First-principles data

formula & symmetry & system & method & lowest optical phonon frequency at Γ (imaginary shown as negative) [cm⁻¹] \\
\hline
SrSeS & #9 & on the lattice of BaSeS & MACE-MPA-0 (machine-learned potential) & -26.27 \\
GaBP2 & P-4m2 & on the lattice of InBP2 & revPBE & 168.9 \\